Calculated properties

Hf2CSb (space group R-3m), (11-20) face, 5.1 Å thin film
functional: DFT-r2SCAN
density of states within about 0.2 eV of the Fermi level: 0.605 states/eV per atom

YInSn (space group P3m1)
functional: DFT-HSE06
remark: doubtful: it includes the strain energy of another functional's geometry
formation energy: -0.48 eV/atom

Sc6Sn2N (space group Fm-3m), (111) face, 20.5 Å thin film
functional: DFT-PBEsol
work function: 3.84 eV

MoRu4Al3 (space group I4/mmm), (100) face, 6.4 Å thin film
functional: DFT-r2SCAN
surface energy: 2.67 J/m2

PbSnSSe (space group P2_1/m), neutral sulfur antisite on the lead site (S_{Pb}), 32-atom supercell, elemental reference states
functional: PET-OMat-S (machine-learned potential)
formation energy: 2.27 eV

Ba4AgGe (space group C2/c), (001) face, 6.2 Å thin film
functional: MGGAC
remark: doubtful: so small a gap may close between the k-points
calculated band gap: 0.03 eV

ordered ZnS0.25Se0.25Te0.5 (space group I-4), neutral sulfur antisite on the selenium site (S_{Se}), 32-atom supercell, elemental reference states
functional: optPBE-vdW
remark: doubtful: it includes the strain energy of another functional's geometry
formation energy: -0.44 eV

NiAgCu5 (space group I4mm)
functional: DFT-PBEsol
volume: 12.0 Å³/atom

ScGaAl2O6 (space group P-3m1), (10-10) surface, 8.2 Å film
functional: DFT-r2SCAN
mean distance to the nearest neighbour: 1.857 Å
distance between the film's outermost nuclei: 7.699 Å
shortest distance between two atoms: 1.722 Å

Ag3AuGa3 (space group Amm2)
functional: DFT-r2SCAN
density of states within about 0.4 eV of the Fermi level: 0.331 states/eV per atom

w-boron nitride (space group P6_3mc), boron-site nickel (Ni_{B}), 1 out of 36
functional: DD-RSH-CAM
remark: doubtful
calculated widest gap near the Fermi level: 4.389 eV
measured: undoped BN (h-BN, P63/mmc): band gap 5.97 eV (approximate)

ordered SnTe0.125S0.875 (space group Cm)
functional: DFT-HSE06
remark: doubtful: it includes the strain energy of another functional's geometry
energy of mixing from SnS and SnTe in the Pnma structure: 16.38 meV/atom

Ru2Ni3Cu2 (space group R-3m), (11-20) face, 5.2 Å thin film
functional: DFT-r2SCAN
work function: 4.29 eV

ordered Sr0.75Ca0.25S (space group P4/mmm), (110) face, 8.8 Å thin film
functional: HISS
calculated band gap: 4.04 eV

FeIrGa (space group P-62m), (10-10) face, 16.4 Å thin film
functional: DFT-PBEsol
net magnetic moment: 1.00 μB/atom

Ti2Ni2Al (space group P4/mbm), (101) face, 9.6 Å thin film
functional: PET-OMat-S (machine-learned potential)
surface energy: 2.05 J/m2

Sr3CoC3P2N (space group Pm)
functional: r²SCAN+rVV10
energy of mixing from Sr3CoC3N3 and Sr3CoC3P3 in the P63/m structure: 10.07 meV/atom

ZrTiTaGe2 (space group Cmmm)
functional: WC
density of states within about 0.4 eV of the Fermi level: 0.526 states/eV per atom

FeNi2 (space group I4/mmm)
functional: WC
calculated band gap: 0.00 eV

Cd4Hg2S3Se3 (space group Pmm2), neutral cadmium vacancy (V_{Cd}) (site 4 of 4), 24-atom supercell, elemental reference states
functional: DFT (LDA)
remark: doubtful: it includes the strain energy of another functional's geometry
formation energy: 3.91 eV

HgGaAlS3Se (space group P1), neutral gallium vacancy (V_{Ga}), 35-atom supercell, elemental reference states
functional: DFT (LDA)
remark: doubtful: it includes the strain energy of another functional's geometry
formation energy: 4.63 eV

Cu6Zn5Al (space group C2/m)
functional: DFT-r2SCAN
density of states within about 0.4 eV of the Fermi level: 0.221 states/eV per atom

AgPdAuSn4 (space group P2/m)
functional: PET-MAD-S 1.6 (machine-learned potential)
shear modulus (Hill average): 19.66 GPa
Young's modulus (Hill average): 54.05 GPa
highest zone-centre vibration of the computed cell: 175.6 cm⁻¹
energy of mixing from Pd2AuSn4 and Ag2AuSn4 in the R-3m structure: 5.801 meV/atom
Poisson's ratio (Hill average): 0.375
longitudinal speed of sound in a polycrystal: 3.273 km/s

Pu2Ni2Sn (space group P4/mbm), (100) face, 10.6 Å thin film
functional: DFT-PBEsol
remark: not the ground state
density of states within about 0.2 eV of the Fermi level: 3.300 states/eV per atom
spin polarisation near the Fermi level: 86.61 %
largest spin moment on one atom: 4.960 μB